Relaxed structures from a DFT study of Pd at the coincidence interface of Cu(111) with Ti(0001)

They can include metastable forms and reference structures, such as a clean host or a free molecule. Learned potentials proposed many of the starting structures, and made any amorphous part.

A periodic cell (Cu83PdTi36), relaxed in r2SCAN with the first 21 atoms held:
120
Lattice="7.5846 4.379 0 -7.5846 4.379 0 0 0 23.9018" pbc="T T T"
Ti -0.795 1.485 19.975
Ti -3.324 2.944 19.976
Ti 1.733 2.944 19.976
Ti -5.852 4.404 19.991
Ti -0.795 4.404 19.991
Ti 4.261 4.404 19.991
Ti -3.324 5.864 19.975
Ti 1.733 5.864 19.975
Ti -0.795 7.323 19.976
Cu -2.06 2.221 22.222
Cu 0.474 2.211 22.222
Cu 2.997 2.221 22.222
Cu -3.33 4.401 22.222
Cu 1.727 4.401 22.222
Cu 6.783 4.401 22.222
Cu -2.054 6.59 22.222
Cu 0.469 6.6 22.222
Cu 3.002 6.59 22.222
Cu -5.852 4.404 22.43
Cu -0.795 4.404 22.43
Cu 4.261 4.404 22.43
Cu -0.793 1.486 0.443
Cu -3.321 5.865 0.444
Cu 1.735 5.865 0.443
Cu 1.736 1.506 0.483
Cu -4.568 3.666 0.483
Cu -2.074 3.667 0.485
Cu 0.488 3.666 0.484
Cu 2.982 3.666 0.484
Cu 5.544 3.666 0.484
Cu -0.792 5.885 0.483
Cu 4.264 5.885 0.484
Cu 0.454 8.045 0.485
Cu 0.471 0.758 2.53
Cu -0.79 2.943 2.53
Cu 4.265 2.943 2.532
Cu -4.581 5.137 2.531
Cu -2.057 5.137 2.531
Cu 0.475 5.137 2.531
Cu 2.999 5.137 2.53
Cu 5.53 5.136 2.531
Cu -0.792 7.325 2.55
Cu 1.737 7.323 2.531
Cu -3.319 2.946 2.55
Cu 1.737 2.946 2.551
Cu -2.049 2.215 4.599
Cu 0.474 2.217 4.601
Cu 3.005 2.215 4.602
Cu -5.845 4.409 4.595
Cu -3.314 4.41 4.599
Cu -0.786 4.405 4.594
Cu 1.74 4.408 4.599
Cu 4.267 4.407 4.594
Cu 6.797 4.411 4.597
Cu -2.055 6.597 4.598
Cu 0.477 6.596 4.598
Cu 3.002 6.596 4.598
Cu -0.784 1.489 6.671
Cu 1.738 1.49 6.667
Cu -4.576 3.684 6.653
Cu -2.045 3.675 6.657
Cu 0.483 3.679 6.663
Cu 3.008 3.675 6.659
Cu 5.538 3.685 6.654
Cu -3.314 5.869 6.669
Cu -0.791 5.865 6.653
Cu 1.742 5.867 6.663
Cu 4.269 5.869 6.655
Cu 0.48 8.054 6.655
Cu 0.473 0.727 8.726
Cu -3.317 2.955 8.708
Cu -0.765 2.955 8.73
Cu 1.753 2.955 8.731
Cu 4.301 2.96 8.721
Cu -2.053 5.115 8.723
Cu 3.01 5.124 8.715
Cu -4.595 5.156 8.728
Cu 0.46 5.151 8.72
Cu 5.521 5.157 8.727
Cu -0.785 7.321 8.707
Cu 1.763 7.331 8.715
Cu -2.047 2.325 10.79
Cu 3.115 2.317 10.807
Cu -3.4 4.421 10.795
Cu 6.671 4.368 10.796
Cu 1.668 4.468 10.784
Cu -1.984 6.509 10.798
Cu 3.064 6.525 10.794
Cu 0.522 6.684 10.794
Cu -5.797 4.34 10.88
Cu -0.786 4.423 10.883
Cu 4.268 4.425 10.878
Pd 0.552 2.119 10.964
Ti -5.014 2.958 13.104
Ti 0.012 3.01 13.149
Ti 5.089 2.971 13.092
Ti -7.488 4.393 13.091
Ti -2.44 4.404 13.098
Ti 2.629 4.374 13.088
Ti -5.031 5.818 13.09
Ti 0.024 5.835 13.092
Ti 5.099 5.81 13.085
Ti -0.797 1.466 15.33
Ti -3.303 2.934 15.316
Ti 1.75 2.933 15.334
Ti 1.727 5.841 15.311
Ti -3.329 5.86 15.318
Ti -0.79 7.322 15.321
Ti -5.849 4.399 15.357
Ti -0.808 4.427 15.381
Ti 4.261 4.408 15.358
Ti -2.481 1.474 17.748
Ti -5.008 2.947 17.743
Ti 0.045 2.952 17.747
Ti 5.102 2.95 17.741
Ti -7.522 4.403 17.749
Ti -2.472 4.402 17.749
Ti 2.588 4.4 17.748
Ti -5.014 5.851 17.749
Ti 0.047 5.857 17.749

A periodic cell (Cu83PdTi36), relaxed in r2SCAN with the first 21 atoms held:
120
Lattice="7.5846 4.379 0 -7.5846 4.379 0 0 0 23.9018" pbc="T T T"
Ti -0.795 1.485 19.975
Ti -3.324 2.944 19.976
Ti 1.733 2.944 19.976
Ti -5.852 4.404 19.991
Ti -0.795 4.404 19.991
Ti 4.261 4.404 19.991
Ti -3.324 5.864 19.975
Ti 1.733 5.864 19.975
Ti -0.795 7.323 19.976
Cu -2.06 2.221 22.222
Cu 0.474 2.211 22.222
Cu 2.997 2.221 22.222
Cu -3.33 4.401 22.222
Cu 1.727 4.401 22.222
Cu 6.783 4.401 22.222
Cu -2.054 6.59 22.222
Cu 0.469 6.6 22.222
Cu 3.002 6.59 22.222
Cu -5.852 4.404 22.43
Cu -0.795 4.404 22.43
Cu 4.261 4.404 22.43
Cu -0.793 1.488 0.442
Cu -3.321 5.867 0.442
Cu 1.735 5.867 0.442
Cu 1.736 1.507 0.482
Cu -4.568 3.667 0.482
Cu -2.074 3.668 0.483
Cu 0.488 3.667 0.482
Cu 2.982 3.668 0.483
Cu 5.545 3.667 0.482
Cu -0.792 5.886 0.482
Cu 4.264 5.886 0.482
Cu 0.454 8.047 0.483
Cu 0.471 0.761 2.528
Cu -3.319 2.949 2.547
Cu -0.791 2.946 2.529
Cu 1.737 2.949 2.547
Cu 4.265 2.947 2.528
Cu -4.582 5.14 2.528
Cu -2.057 5.14 2.529
Cu 0.475 5.139 2.529
Cu 3 5.14 2.528
Cu 5.531 5.139 2.529
Cu -0.79 7.327 2.548
Cu 1.738 7.325 2.528
Cu -2.05 2.219 4.596
Cu 0.474 2.22 4.595
Cu 3.006 2.22 4.596
Cu -5.844 4.411 4.591
Cu -3.316 4.414 4.594
Cu -0.787 4.411 4.591
Cu 1.742 4.413 4.595
Cu 4.269 4.411 4.591
Cu 6.798 4.413 4.596
Cu -2.054 6.601 4.595
Cu 0.48 6.6 4.595
Cu 3.003 6.601 4.596
Cu -2.05 3.682 6.649
Cu 0.483 3.684 6.65
Cu -0.785 5.875 6.65
Cu -0.787 1.495 6.661
Cu 1.74 1.493 6.654
Cu -4.575 3.687 6.654
Cu 3.012 3.681 6.655
Cu 5.538 3.689 6.656
Cu -3.312 5.877 6.661
Cu 1.745 5.872 6.661
Cu 4.268 5.872 6.656
Cu 0.482 8.06 6.655
Cu 0.471 0.754 8.713
Cu -3.313 2.954 8.714
Cu -0.772 2.968 8.709
Cu 1.752 2.953 8.713
Cu 4.295 2.964 8.727
Cu -2.042 5.132 8.706
Cu 0.467 5.15 8.709
Cu 3.006 5.124 8.724
Cu -4.582 5.16 8.713
Cu 5.521 5.16 8.726
Cu -0.78 7.339 8.715
Cu 1.762 7.333 8.714
Cu 0.499 2.207 10.767
Cu -1.998 2.315 10.8
Cu 3.069 2.33 10.818
Cu -3.331 4.426 10.766
Cu 1.655 4.417 10.789
Cu 6.69 4.419 10.808
Cu -1.987 6.528 10.791
Cu 3.078 6.511 10.808
Cu 0.504 6.628 10.78
Cu -0.779 4.417 10.88
Cu 4.277 4.417 10.88
Pd -5.836 4.418 10.994
Ti -5.024 2.966 13.121
Ti 0.025 2.978 13.096
Ti 5.081 2.98 13.088
Ti -7.508 4.391 13.124
Ti -2.438 4.395 13.099
Ti 2.62 4.397 13.091
Ti -5.027 5.839 13.125
Ti 0.021 5.823 13.101
Ti 5.08 5.823 13.091
Ti -0.801 1.488 15.322
Ti -3.321 2.939 15.326
Ti 1.726 2.948 15.328
Ti -3.319 5.865 15.323
Ti 1.729 5.858 15.323
Ti -0.805 7.315 15.327
Ti -5.853 4.4 15.368
Ti -0.797 4.399 15.363
Ti 4.26 4.4 15.354
Ti -2.484 1.474 17.747
Ti 0.044 2.95 17.749
Ti 5.1 2.95 17.748
Ti -2.468 4.402 17.749
Ti 2.588 4.402 17.747
Ti 0.044 5.852 17.749
Ti -5.011 2.95 17.754
Ti -7.526 4.401 17.753
Ti -5.012 5.854 17.753

A periodic cell (Cu83PdTi36), relaxed in r2SCAN with the first 21 atoms held:
120
Lattice="7.5846 4.379 0 -7.5846 4.379 0 0 0 23.9018" pbc="T T T"
Ti -0.795 1.485 19.975
Ti -3.324 2.944 19.976
Ti 1.733 2.944 19.976
Ti -5.852 4.404 19.991
Ti -0.795 4.404 19.991
Ti 4.261 4.404 19.991
Ti -3.324 5.864 19.975
Ti 1.733 5.864 19.975
Ti -0.795 7.323 19.976
Cu -2.06 2.221 22.222
Cu 0.474 2.211 22.222
Cu 2.997 2.221 22.222
Cu -3.33 4.401 22.222
Cu 1.727 4.401 22.222
Cu 6.783 4.401 22.222
Cu -2.054 6.59 22.222
Cu 0.469 6.6 22.222
Cu 3.002 6.59 22.222
Cu -5.852 4.404 22.43
Cu -0.795 4.404 22.43
Cu 4.261 4.404 22.43
Cu -0.793 1.486 0.442
Cu -3.322 5.865 0.442
Cu 1.735 5.865 0.442
Cu 1.735 1.505 0.481
Cu -4.569 3.665 0.483
Cu -2.075 3.667 0.484
Cu 0.487 3.666 0.481
Cu 2.982 3.666 0.482
Cu 5.545 3.666 0.483
Cu -0.793 5.885 0.483
Cu 4.264 5.885 0.483
Cu 0.454 8.045 0.484
Cu 0.47 0.757 2.527
Cu -0.793 2.945 2.527
Cu 1.736 2.946 2.545
Cu 4.265 2.944 2.527
Cu -4.584 5.136 2.527
Cu -2.06 5.139 2.53
Cu 0.472 5.137 2.527
Cu 2.999 5.137 2.526
Cu 5.532 5.138 2.53
Cu 1.736 7.321 2.53
Cu -3.32 2.946 2.552
Cu -0.792 7.325 2.552
Cu -2.048 2.219 4.599
Cu 0.472 2.217 4.59
Cu 3.007 2.216 4.59
Cu -5.846 4.403 4.588
Cu -3.32 4.412 4.598
Cu -0.793 4.411 4.588
Cu 1.74 4.411 4.59
Cu 4.272 4.41 4.588
Cu 6.8 4.412 4.6
Cu -2.058 6.599 4.6
Cu 0.477 6.592 4.601
Cu 3.002 6.593 4.598
Cu 1.738 1.467 6.63
Cu 0.461 3.693 6.631
Cu 3.026 3.687 6.631
Cu -0.782 1.492 6.672
Cu -4.577 3.674 6.654
Cu -2.055 3.681 6.654
Cu 5.542 3.686 6.658
Cu -3.318 5.872 6.672
Cu -0.796 5.872 6.658
Cu 1.741 5.864 6.672
Cu 4.273 5.872 6.654
Cu 0.48 8.049 6.658
Cu 0.458 0.711 8.738
Cu -3.313 2.949 8.723
Pd 1.744 2.948 8.739
Cu -0.809 2.958 8.73
Cu 4.324 2.957 8.74
Cu -4.573 5.114 8.728
Cu -2.054 5.12 8.73
Cu 0.445 5.181 8.739
Cu 3.024 5.156 8.729
Cu 5.519 5.152 8.731
Cu -0.785 7.328 8.724
Cu 1.761 7.335 8.731
Cu -2.004 2.311 10.815
Cu -3.409 4.407 10.808
Cu 6.681 4.403 10.811
Cu -1.975 6.503 10.812
Cu 3.068 6.521 10.809
Cu 0.531 6.711 10.817
Cu 0.52 2.108 10.857
Cu 3.09 2.31 10.862
Cu -5.83 4.413 10.887
Cu -0.786 4.399 10.887
Cu 1.628 4.442 10.855
Cu 4.265 4.417 10.888
Ti -2.499 1.442 13.099
Ti -5.036 2.977 13.096
Ti 0.026 2.991 13.116
Ti 5.081 2.979 13.095
Ti -7.492 4.401 13.098
Ti -2.435 4.405 13.099
Ti 2.629 4.392 13.118
Ti -5.041 5.82 13.118
Ti 0.027 5.824 13.097
Ti -0.794 1.486 15.323
Ti -3.327 2.942 15.316
Ti 1.73 2.942 15.336
Ti -3.325 5.867 15.323
Ti 1.73 5.862 15.322
Ti -0.798 7.322 15.32
Ti -5.855 4.396 15.37
Ti -0.799 4.407 15.37
Ti 4.267 4.402 15.37
Ti -2.483 1.476 17.748
Ti -5.01 2.949 17.748
Ti 5.103 2.949 17.748
Ti -7.527 4.401 17.747
Ti -2.471 4.401 17.748
Ti 0.045 5.855 17.747
Ti 0.045 2.951 17.751
Ti 2.589 4.401 17.75
Ti -5.012 5.852 17.75

A periodic cell (Cu83PdTi36), relaxed in r2SCAN with the first 21 atoms held:
120
Lattice="7.5846 4.379 0 -7.5846 4.379 0 0 0 23.9018" pbc="T T T"
Ti -0.795 1.485 19.975
Ti -3.324 2.944 19.976
Ti 1.733 2.944 19.976
Ti -5.852 4.404 19.991
Ti -0.795 4.404 19.991
Ti 4.261 4.404 19.991
Ti -3.324 5.864 19.975
Ti 1.733 5.864 19.975
Ti -0.795 7.323 19.976
Cu -2.06 2.221 22.222
Cu 0.474 2.211 22.222
Cu 2.997 2.221 22.222
Cu -3.33 4.401 22.222
Cu 1.727 4.401 22.222
Cu 6.783 4.401 22.222
Cu -2.054 6.59 22.222
Cu 0.469 6.6 22.222
Cu 3.002 6.59 22.222
Cu -5.852 4.404 22.43
Cu -0.795 4.404 22.43
Cu 4.261 4.404 22.43
Cu -0.791 1.49 0.44
Cu -3.32 5.871 0.442
Cu 1.738 5.871 0.442
Cu 1.738 1.51 0.481
Cu -4.567 3.67 0.483
Cu -2.072 3.671 0.482
Cu 0.491 3.671 0.481
Cu 2.985 3.671 0.484
Cu 5.546 3.67 0.483
Cu -0.79 5.889 0.481
Cu 4.267 5.889 0.481
Cu 0.456 8.049 0.484
Cu 0.475 0.766 2.527
Cu -3.316 2.955 2.546
Cu -0.787 2.952 2.525
Cu 1.741 2.955 2.545
Cu 4.269 2.953 2.533
Cu -4.58 5.146 2.53
Cu -2.055 5.146 2.526
Cu 0.479 5.145 2.526
Cu 3.005 5.147 2.528
Cu 5.536 5.144 2.527
Cu -0.787 7.331 2.549
Cu 1.741 7.331 2.533
Cu -2.044 2.228 4.591
Cu 0.481 2.23 4.59
Cu 3.01 2.231 4.598
Cu -5.841 4.422 4.595
Cu -3.314 4.425 4.592
Cu -0.781 4.422 4.585
Cu 1.753 4.426 4.59
Cu 4.279 4.422 4.594
Cu 6.804 4.417 4.592
Cu -2.049 6.606 4.598
Cu 0.485 6.605 4.599
Cu 3.012 6.612 4.599
Cu -0.777 1.484 6.639
Cu -2.056 3.702 6.631
Cu 0.51 3.711 6.628
Cu 1.743 1.508 6.662
Cu -4.572 3.703 6.659
Cu 3.024 3.697 6.654
Cu 5.546 3.692 6.657
Cu -3.313 5.89 6.664
Cu -0.781 5.882 6.659
Cu 1.758 5.89 6.664
Cu 4.279 5.888 6.662
Cu 0.49 8.065 6.657
Cu 0.504 0.73 8.734
Cu -3.333 2.968 8.731
Pd -0.754 2.976 8.744
Cu 1.8 2.967 8.725
Cu 4.301 2.978 8.732
Cu 3.013 5.14 8.728
Cu 5.508 5.144 8.733
Cu -4.583 5.17 8.732
Cu -2.065 5.174 8.724
Cu 0.49 5.21 8.729
Cu -0.773 7.351 8.725
Cu 1.772 7.353 8.733
Cu 0.589 2.134 10.844
Cu 3.091 2.331 10.827
Cu -3.394 4.436 10.8
Cu 1.652 4.428 10.793
Cu 6.713 4.441 10.796
Cu -1.967 6.542 10.803
Cu 3.079 6.524 10.809
Cu 0.546 6.714 10.83
Cu -1.993 2.334 10.889
Cu -5.812 4.411 10.89
Cu -0.769 4.444 10.927
Cu 4.287 4.428 10.896
Ti -5.029 2.971 13.099
Ti 0.008 2.971 13.106
Ti 5.076 2.967 13.097
Ti -7.493 4.388 13.095
Ti -2.44 4.382 13.107
Ti 2.614 4.379 13.093
Ti -5.041 5.817 13.103
Ti 0.023 5.822 13.115
Ti 5.065 5.803 13.133
Ti -0.793 1.475 15.327
Ti -3.331 2.941 15.334
Ti 1.722 2.938 15.324
Ti -3.326 5.856 15.32
Ti 1.738 5.854 15.319
Ti -0.807 7.323 15.324
Ti -5.86 4.389 15.364
Ti -0.803 4.395 15.372
Ti 4.247 4.381 15.374
Ti -2.485 1.47 17.749
Ti -5.013 2.946 17.749
Ti 5.1 2.944 17.749
Ti -7.526 4.399 17.749
Ti 2.584 4.398 17.749
Ti -5.013 5.85 17.745
Ti 0.045 5.852 17.747
Ti 0.043 2.947 17.751
Ti -2.471 4.399 17.751

A periodic cell (Cu84PdTi36), relaxed in r2SCAN with the first 21 atoms held:
121
Lattice="7.5846 4.379 0 -7.5846 4.379 0 0 0 23.9018" pbc="T T T"
Ti -0.795 1.485 19.975
Ti -3.324 2.944 19.976
Ti 1.733 2.944 19.976
Ti -5.852 4.404 19.991
Ti -0.795 4.404 19.991
Ti 4.261 4.404 19.991
Ti -3.324 5.864 19.975
Ti 1.733 5.864 19.975
Ti -0.795 7.323 19.976
Cu -2.06 2.221 22.222
Cu 0.474 2.211 22.222
Cu 2.997 2.221 22.222
Cu -3.33 4.401 22.222
Cu 1.727 4.401 22.222
Cu 6.783 4.401 22.222
Cu -2.054 6.59 22.222
Cu 0.469 6.6 22.222
Cu 3.002 6.59 22.222
Cu -5.852 4.404 22.43
Cu -0.795 4.404 22.43
Cu 4.261 4.404 22.43
Cu -0.783 1.489 0.433
Cu -3.311 5.868 0.429
Cu 1.745 5.869 0.428
Cu 1.745 1.508 0.471
Cu -4.557 3.668 0.47
Cu -2.065 3.668 0.473
Cu 0.497 3.669 0.472
Cu 2.989 3.667 0.473
Cu 5.554 3.67 0.47
Cu -0.783 5.89 0.47
Cu 4.275 5.887 0.471
Cu 0.463 8.049 0.474
Cu 0.487 0.764 2.514
Cu -3.3 2.948 2.527
Cu -0.776 2.948 2.513
Cu 4.28 2.948 2.504
Cu 1.748 2.95 2.529
Cu -4.565 5.141 2.506
Cu -2.04 5.143 2.506
Cu 0.49 5.146 2.506
Cu 3.014 5.14 2.506
Cu 5.549 5.141 2.513
Cu -0.773 7.335 2.528
Cu 1.757 7.328 2.506
Cu -2.026 2.219 4.578
Cu 0.491 2.225 4.581
Cu 3.024 2.225 4.558
Cu -5.821 4.415 4.563
Cu -3.292 4.412 4.558
Cu -0.765 4.418 4.56
Cu 1.754 4.418 4.563
Cu 4.29 4.412 4.558
Cu 6.823 4.422 4.582
Cu -2.027 6.607 4.556
Cu 0.506 6.612 4.564
Cu 3.029 6.596 4.563
Cu 1.768 1.497 6.613
Cu -4.547 3.668 6.602
Cu -2.008 3.685 6.611
Cu 0.502 3.692 6.632
Cu 3.018 3.7 6.598
Cu 5.564 3.699 6.613
Cu -3.281 5.88 6.583
Cu -0.733 5.891 6.601
Cu 1.774 5.879 6.621
Cu 4.304 5.868 6.626
Cu 0.515 8.075 6.636
Cu -0.754 1.503 6.669
Cu 4.252 2.986 8.594
Cu -4.526 5.098 8.593
Cu -1.96 5.184 8.589
Cu 0.52 0.731 8.726
Cu 1.783 2.928 8.662
Cu -3.242 2.973 8.65
Cu -0.7 2.98 8.738
Cu 0.557 5.143 8.702
Cu 3.039 5.18 8.698
Cu 5.546 5.181 8.726
Cu 1.76 7.304 8.7
Cu -0.788 7.361 8.658
Cu -3.004 4.486 10.626
Cu -2.251 6.755 10.636
Cu 2.979 1.952 10.658
Cu -5.233 4.003 10.802
Cu 3.666 4.16 10.846
Cu -0.657 5.017 10.829
Cu -3.571 2.14 10.931
Cu 1.19 3.554 10.949
Cu 1.815 5.788 10.874
Cu 0.627 1.29 11.07
Cu -1.308 2.762 11.056
Cu 5.92 4.784 11.066
Pd 0.102 7.472 11.086
Ti 2.531 1.475 13.083
Ti -5.045 2.931 13.122
Ti 5.1 2.965 13.084
Ti -2.482 4.371 13.077
Ti 2.566 4.403 13.138
Ti 0.048 5.84 13.148
Ti -0.011 0.054 13.239
Ti -2.506 1.503 13.211
Ti 0.036 2.933 13.205
Ti -3.337 5.867 15.311
Ti -0.821 1.503 15.44
Ti 1.732 2.931 15.371
Ti -3.359 2.971 15.371
Ti -5.85 4.414 15.368
Ti -0.834 4.396 15.37
Ti 4.267 4.379 15.368
Ti 1.729 5.862 15.368
Ti -0.827 7.296 15.382
Ti -2.468 4.407 17.748
Ti -5.018 5.842 17.749
Ti -2.509 1.471 17.767
Ti -5.029 2.961 17.763
Ti 0.04 2.969 17.77
Ti 5.087 2.955 17.753
Ti -7.521 4.395 17.766
Ti 2.595 4.402 17.761
Ti 0.035 5.841 17.764

A slab (Cu84PdTi36, net moment 7.2 μB), relaxed in r2SCAN with the first 21 atoms held:
121
Lattice="7.5846 4.379 0 -7.5846 4.379 0 0 0 34.55" pbc="T T F"
Ti -0.796 1.485 13.37
Ti -3.325 2.944 13.371
Ti 1.732 2.944 13.371
Ti -5.853 4.404 13.387
Ti -0.796 4.404 13.387
Ti 4.26 4.404 13.387
Ti -3.324 5.863 13.37
Ti 1.732 5.863 13.37
Ti -0.796 7.323 13.371
Cu -2.06 2.221 15.617
Cu 0.474 2.211 15.617
Cu 2.997 2.221 15.617
Cu -3.33 4.401 15.617
Cu 1.726 4.401 15.617
Cu 6.783 4.401 15.617
Cu -2.054 6.59 15.617
Cu 0.468 6.6 15.617
Cu 3.002 6.59 15.617
Cu -5.853 4.404 15.825
Cu -0.796 4.404 15.825
Cu 4.26 4.404 15.825
Pd -4.417 4.415 4.704
Ti -7.455 4.404 6.396
Ti -2.531 4.404 6.442
Ti -2.475 1.478 6.516
Ti 0.04 2.96 6.516
Ti 2.553 4.404 6.457
Ti 0.04 5.848 6.523
Ti -2.477 7.325 6.507
Ti 2.551 1.527 6.582
Ti -5.031 2.905 6.572
Ti -0.76 1.437 8.668
Ti -3.292 2.962 8.719
Ti 1.717 3.001 8.732
Ti -5.877 4.4 8.735
Ti -0.842 4.4 8.692
Ti 4.211 4.399 8.679
Ti -3.287 5.846 8.72
Ti 1.724 5.812 8.731
Ti -0.769 7.374 8.668
Ti -2.485 1.464 11.146
Ti -5.014 2.959 11.147
Ti 0.03 2.959 11.142
Ti 5.1 2.962 11.146
Ti -7.512 4.402 11.14
Ti -2.472 4.401 11.146
Ti -5.016 5.848 11.146
Ti 0.029 5.847 11.141
Ti 2.599 4.402 11.151
Cu -0.792 1.486 17.743
Cu -3.32 5.865 17.743
Cu 1.736 5.865 17.743
Cu 1.736 1.506 17.784
Cu -4.569 3.666 17.784
Cu -2.073 3.666 17.786
Cu 0.488 3.666 17.784
Cu 2.983 3.666 17.786
Cu 5.544 3.666 17.784
Cu -0.792 5.885 17.784
Cu 4.264 5.885 17.784
Cu 0.455 8.045 17.786
Cu 0.47 0.758 19.836
Cu -0.792 2.943 19.836
Cu 4.265 2.943 19.835
Cu -4.582 5.137 19.835
Cu -2.058 5.137 19.836
Cu 0.474 5.137 19.835
Cu 2.998 5.137 19.836
Cu 5.53 5.137 19.835
Cu 1.736 7.322 19.836
Cu -3.321 2.947 19.853
Cu 1.736 2.947 19.853
Cu -0.793 7.325 19.853
Cu -2.056 2.215 21.907
Cu 0.47 2.215 21.906
Cu 3.001 2.215 21.907
Cu -5.849 4.405 21.902
Cu -3.321 4.407 21.907
Cu -0.793 4.405 21.902
Cu 1.735 4.407 21.907
Cu 4.264 4.405 21.902
Cu 6.792 4.407 21.907
Cu -2.058 6.594 21.906
Cu 0.473 6.594 21.907
Cu 2.998 6.594 21.906
Cu -0.79 1.488 23.972
Cu 1.738 1.488 23.97
Cu -4.582 3.678 23.97
Cu -2.054 3.677 23.97
Cu 0.474 3.677 23.971
Cu 3.002 3.677 23.97
Cu 5.53 3.677 23.97
Cu -3.318 5.867 23.972
Cu -0.79 5.867 23.97
Cu 1.738 5.867 23.972
Cu 4.266 5.867 23.97
Cu 0.474 8.056 23.97
Cu 0.477 0.759 26.03
Cu -3.315 2.949 26.03
Cu -0.787 2.949 26.03
Cu 1.741 2.949 26.03
Cu 4.269 2.949 26.03
Cu -4.579 5.139 26.03
Cu -2.051 5.138 26.03
Cu 0.477 5.139 26.03
Cu 3.005 5.138 26.03
Cu 5.534 5.139 26.03
Cu -0.787 7.328 26.03
Cu 1.741 7.328 26.03
Cu -2.051 2.219 28.072
Cu 0.477 2.219 28.072
Cu 3.005 2.219 28.072
Cu -5.844 4.409 28.072
Cu -3.315 4.409 28.072
Cu -0.787 4.409 28.072
Cu 1.741 4.409 28.072
Cu 4.269 4.409 28.072
Cu 6.797 4.409 28.072
Cu -2.051 6.598 28.072
Cu 0.477 6.598 28.072
Cu 3.005 6.598 28.072

A slab (Cu84PdTi36, net moment 7.2 μB), relaxed in r2SCAN with the first 21 atoms held:
121
Lattice="7.5846 4.379 0 -7.5846 4.379 0 0 0 34.55" pbc="T T F"
Ti -0.796 1.485 13.37
Ti -3.325 2.944 13.371
Ti 1.732 2.944 13.371
Ti -5.853 4.404 13.387
Ti -0.796 4.404 13.387
Ti 4.26 4.404 13.387
Ti -3.324 5.863 13.37
Ti 1.732 5.863 13.37
Ti -0.796 7.323 13.371
Cu -2.06 2.221 15.617
Cu 0.474 2.211 15.617
Cu 2.997 2.221 15.617
Cu -3.33 4.401 15.617
Cu 1.726 4.401 15.617
Cu 6.783 4.401 15.617
Cu -2.054 6.59 15.617
Cu 0.468 6.6 15.617
Cu 3.002 6.59 15.617
Cu -5.853 4.404 15.825
Cu -0.796 4.404 15.825
Cu 4.26 4.404 15.825
Pd 3.546 3.164 4.705
Ti 2.6 1.529 6.441
Ti 5.062 5.792 6.393
Ti 0.04 2.941 6.509
Ti -5.018 2.957 6.517
Ti -7.521 4.401 6.521
Ti -2.48 4.397 6.513
Ti 0.058 5.882 6.456
Ti 2.55 4.445 6.577
Ti -2.435 7.322 6.578
Ti -0.855 1.483 8.667
Ti -3.299 2.891 8.667
Ti 1.729 2.903 8.718
Ti -5.827 4.442 8.691
Ti -0.769 4.446 8.679
Ti 4.273 4.425 8.734
Ti -3.357 5.842 8.72
Ti 1.691 5.902 8.731
Ti -0.745 7.305 8.732
Ti -2.494 1.462 11.139
Ti -5.013 2.967 11.142
Ti 0.034 2.956 11.146
Ti 5.095 2.957 11.147
Ti -7.514 4.409 11.142
Ti -2.462 4.395 11.146
Ti 2.591 4.4 11.146
Ti -5.014 5.856 11.146
Ti 0.035 5.843 11.15
Cu -0.792 1.486 17.743
Cu -3.32 5.865 17.743
Cu 1.736 5.865 17.743
Cu 1.736 1.506 17.784
Cu -4.569 3.666 17.784
Cu -2.073 3.666 17.786
Cu 0.488 3.666 17.784
Cu 2.983 3.666 17.786
Cu 5.544 3.666 17.784
Cu -0.792 5.885 17.784
Cu 4.264 5.884 17.784
Cu 0.455 8.045 17.786
Cu 0.47 0.758 19.836
Cu -0.792 2.943 19.835
Cu 4.264 2.943 19.835
Cu -4.583 5.137 19.835
Cu -2.058 5.137 19.836
Cu 0.474 5.137 19.835
Cu 2.998 5.137 19.836
Cu 5.53 5.137 19.835
Cu 1.736 7.322 19.835
Cu -3.321 2.947 19.853
Cu 1.736 2.947 19.853
Cu -0.793 7.325 19.853
Cu -2.056 2.215 21.907
Cu 0.47 2.216 21.906
Cu 3 2.215 21.907
Cu -5.849 4.405 21.902
Cu -3.321 4.407 21.907
Cu -0.793 4.405 21.902
Cu 1.735 4.407 21.907
Cu 4.263 4.405 21.902
Cu 6.791 4.407 21.907
Cu -2.058 6.594 21.906
Cu 0.472 6.594 21.907
Cu 2.998 6.594 21.906
Cu -0.79 1.488 23.972
Cu 1.738 1.488 23.97
Cu -4.583 3.678 23.971
Cu -2.054 3.677 23.971
Cu 0.474 3.678 23.971
Cu 3.002 3.677 23.971
Cu 5.53 3.678 23.97
Cu -3.318 5.867 23.972
Cu -0.79 5.867 23.971
Cu 1.738 5.867 23.972
Cu 4.266 5.867 23.971
Cu 0.474 8.056 23.971
Cu 0.477 0.76 26.03
Cu -3.316 2.949 26.03
Cu -0.787 2.949 26.03
Cu 1.741 2.949 26.03
Cu 4.269 2.949 26.03
Cu -4.58 5.139 26.03
Cu -2.051 5.139 26.03
Cu 0.477 5.139 26.03
Cu 3.005 5.139 26.03
Cu 5.533 5.139 26.03
Cu -0.788 7.328 26.03
Cu 1.741 7.328 26.03
Cu -2.052 2.219 28.072
Cu 0.476 2.219 28.072
Cu 3.005 2.219 28.072
Cu -5.844 4.409 28.072
Cu -3.316 4.409 28.072
Cu -0.788 4.409 28.072
Cu 1.741 4.409 28.072
Cu 4.269 4.409 28.072
Cu 6.797 4.409 28.072
Cu -2.052 6.598 28.072
Cu 0.476 6.598 28.072
Cu 3.004 6.598 28.072
